With CHGNet 0.3.0 (machine-learned potential), we obtain for TiSnBa₂O₆ (P4/mmm, #123) ((110) in-plane biaxial strain of -1%) a ΔE vs. the undeformed cell of 2.470 meV per atom and an average in-plane stress (tensile positive) of -2.859 GPa.
Calculations on CoMn₂Sb₂O₈ (P2₁/c, #14) with PBE+U yield a ΔEf of -1.73 eV/atom.
With DFT-PBEsol, we obtain for Zn₂CdSSe₂ (P3m1, #156) (P = 0.5 GPa) (remark: doubtful) an εs of 10.1.
Calculations on FeZnKF₆ (Imma, #74) with DFT (r2SCAN) yield a net spin moment of 0.00 μB per atom.
Calculations on CrAl3O6 (R3) (at 1.5 GPa) with DFT-PBE (remark: doubtful) yield a direction-averaged hole mass mh (harmonic mean) of 5.817 m_e.
With PBE+D3, we obtain for Li2GeO3 (Cmc21) an average electron effective mass of 0.53 m_e.
Calculations on ordered W₀.₅Mo₀.₅S₂ (P-6m2, #187) (P = 1.5 GPa) with PBE+D3(BJ) yield a lattice parameter a of 3.138 Å, a length of lattice vector c of 11.89 Å, a ρ of 6.683 g/cm3, a ⟨dNN⟩ of 2.398 Å, a smallest first-neighbour distance of molybdenum of 2.394 Å and a distance from molybdenum to the furthest atom in its first coordination sphere of 2.394 Å.
With DFT-PBE, we obtain for NbVBa₂O₆ (P4/mmm, #123) ([001] axis strained uniaxially by +1.5%) (remark: doubtful) a maximum local spin moment of 1.378 μ_B.